Computed values

At the r2SCAN+rVV10 level, monoclinic P21/c-phase ZrO₂ containing Si on 12.5% of the cation sites, with the dopants filling one cation plane and then the adjacent one, normal to the polar phase's c axis (stress-free, Zr28Si4O64 cell) (remark: the monoclinic phase is strongly distorted) shows an average Bader charge of Si of 3.31 e, an average Bader charge of Zr of 2.68 e and an average Bader charge of O of -1.38 e.

According to r2SCAN+rVV10, Si-doped tetragonal HfO₂ (P42/nmc) with 6.25% of the cation sites substituted (clamped to the polar phase's (001) plane at 0% biaxial strain, in its own lowest orientation, one quasi-random Hf30Si2O64 cell) (remark: the tetragonal cell is distorted, and is tetragonal only on average) has an average Bader charge of Si of 3.31 e, an average Bader charge of Hf of 2.73 e and an average Bader charge of O of -1.38 e.

At the r2SCAN+rVV10 level, tetragonal (P42/nmc) HfO2 with Si on 12.5% of the cation sites, with the dopants clustered on neighbouring sites (stress-free, Hf28Si4O64 cell) (remark: the tetragonal cell is distorted, and is tetragonal only on average) shows an average Bader charge of Si of 3.32 e, an average Bader charge of Hf of 2.74 e and an average Bader charge of O of -1.41 e.

According to r2SCAN+rVV10, Hf₀.₅Zr₀.₅O₂ + 6.25 at.% Si (cation basis), orthorhombic Pbca, antipolar (clamped to the polar phase's (111) plane at +3% biaxial strain, in its own lowest orientation, one quasi-random Hf15Zr15Si2O64 cell) has an average Bader charge of Si of 3.28 e, an average Bader charge of Hf of 2.73 e, an average Bader charge of Zr of 2.69 e and an average Bader charge of O of -1.37 e.

According to r2SCAN+rVV10, tetragonal (P42/nmc) ZrO2 with Si on 6.25% of the cation sites (clamped to the polar phase's (111) plane at 0% biaxial strain, in its own lowest orientation, one quasi-random Zr30Si2O64 cell) has an average Bader charge of Si of 3.30 e, an average Bader charge of Zr of 2.69 e and an average Bader charge of O of -1.37 e.